formula, symmetry, functional, remark, result
NiInC, Pm, r2SCAN, -, largest local moment 1.19 μ_B; energy gain of the FM state over the most stable alternative spin configuration -8 meV per magnetic atom
CrAgAl₂, "P4/mmm, tetragonal", r2SCAN, -, largest local moment 3.02 μ_B; magnetization 0.00 T; unsigned degree of spin polarisation at EF 0.00 %; energy gain of the FM state over the most stable alternative spin configuration -122 meV per magnetic atom
Sc₃AlCrN₅, "P3m1, trigonal", r2SCAN, -, largest local moment 2.38 μ_B; magnetization 0.00 T; unsigned degree of spin polarisation at EF 0.00 %; energy gain of the FM state over the most stable alternative spin configuration -73 meV per magnetic atom
ZrNb₃Mn₆Fe₂, "P3m1, trigonal", r2SCAN, -, largest local moment 2.54 μ_B; magnetization 0.00 T; unsigned degree of spin polarisation at EF 0.00 %
BaMn₂Cr₂F₁₂, "R3m, rhombohedral", r2SCAN, the magnetic order is undecided, largest local moment 4.11 μ_B; magnetization 0.72 T; energy gain of the FM state over the most stable alternative spin configuration 0.0 meV per magnetic atom
MnFeSbO6, P21/c, r2SCAN+U, -, largest local moment 3.96 μ_B; magnetization 0.00 T; energy gain of the FM state over the most stable alternative spin configuration -27 meV per magnetic atom
YTiRh₂H₁₂, "R3̄m, rhombohedral", r2SCAN, -, largest local moment 0.28 μ_B; magnetization 0.05 T; unsigned degree of spin polarisation at EF 22 %; energy gain of the FM state over the most stable alternative spin configuration 8 meV per magnetic atom
BaMn₃Se₄, "Ama2, orthorhombic", r2SCAN, -, largest local moment 4.25 μ_B; magnetization 0.00 T; energy gain of the FM state over the most stable alternative spin configuration -160 meV per magnetic atom
Rb₂PuCl₆, "Fm3̄m, cubic", HSEsol, -, largest local moment 3.96 μ_B; magnetization 0.00 T; energy gain of the FM state over the most stable alternative spin configuration -1 meV per magnetic atom
SrCa3Ni2Ir2O12, Pnn2, r2SCAN, -, largest local moment 1.57 μ_B; magnetization 0.00 T; energy gain of the FM state over the most stable alternative spin configuration -53 meV per magnetic atom
VMo₂Ge₂, "P4/mbm, tetragonal", r2SCAN, -, largest local moment 1.58 μ_B; magnetization 0.00 T; unsigned degree of spin polarisation at EF 0.00 %; energy gain of the FM state over the most stable alternative spin configuration -45 meV per magnetic atom
CuNiF₇, "P1̄, triclinic", r2SCANh, -, largest local moment 1.24 μ_B; magnetization 0.00 T; energy gain of the FM state over the most stable alternative spin configuration -8 meV per magnetic atom